Simulation summary

rev-vdW-DF2 predicts that the reaction H2O2* → 2 OH* on Rh(111) precovered with 6.0 Cl per nm² (1.01 nm² cell) (remark: this method missed its lab check on clean surfaces' barriers; the saddle has no imaginary mode on a rigid slab; the saddle is mainly another motion than the bond's breaking) has a reverse barrier referenced to the products adsorbed separately of 2.21 eV.